Computed values

According to DFT-r2SCAN, Si: the Si(001) surface with 1 C, 2 Ge and 1 H added, structure 880b75 has an energy from the start of -2.43 eV.